Pt4Ag, (101)-oriented film, about 10 Å thick ({531} on the underlying cubic axes), with Rh for the outermost Pt / HISS / density of states within about 0.2 eV of the Fermi level 0.365 states/eV per atom / spin polarisation near the Fermi level -37.53 %